Ag3GeF7 in No. 160, using the Ag3TiF7 cell parameters by r2SCANh → theoretical energy gap 2.19 eV